## Au2CuIn (I4/mmm)
SevenNet-l3i5 (machine-learned potential) results
average volume per atom: 17.6 Å^3/atom

## Ag3CuBr8 (R-3m), at 2 GPa
LDA results
average volume per atom: 22.6 Å^3/atom